Compound, System, Functional, Remark, Segregation energy from the same sort of site in bulk CuAl2 (negative if bound) (most stable site) [eV]
Cu substituting for Al at the (211) twin boundary in θ-CuAl2, 1.36 solute atoms per nm², r²SCAN, not checked against measurements; may include another fault beside the boundary, -0.49